Calculated properties

substrate-free ZrO$_{2}$ film 6 cation layers thick, cut parallel to the (110) plane of the tetragonal P42/nmc crystal, indexed in a 3.6 × 3.6 × 5.2 Å basis, double-sided NH$_{3}$ adsorption, 2 per side per 26 Å² cell | LDA on r2SCAN+rVV10 geometries (remark: not checked against measurements; it may have no barrier to the lower form; sensitive to the arrangement of H; only metastable) | absolute vacuum-level difference between the two surfaces 0.01 eV
vacuum-separated HfO$_{2}$ (001) slab containing 6 cation planes and constructed from the nonpolar orthorhombic structure (space group Pbcn), indexed in a 4.9 × 5.7 × 5.2 Å basis, double-sided H$_{2}$O adsorption, 1 per side per 28 Å² cell | PBEsol on r2SCAN+rVV10 geometries (remark: not checked against measurements; sensitive to the arrangement of H) | absolute vacuum-level difference between the two surfaces 0.01 eV
freestanding ($\bar{1}$11)-oriented monoclinic Hf$_{0.5}$Zr$_{0.5}$O$_{2}$ (P21/c) thin film with a thickness of 5 cation layers, Hf/Zr in alternate layers, double-sided adsorption, 1 NH$_{3}$ per side, cell area 44 Å² | PBEsol on r2SCAN+rVV10 geometries (remark: not checked against measurements; sensitive to the arrangement of H) | absolute vacuum-level difference between the two surfaces 0.00 eV